DFT results

crystal & symmetry & theory & mean atomic volume [Å³/atom] \\
\hline
Rh₂NiAl₃ & P4/mmm & PBEsol & 12.7 \\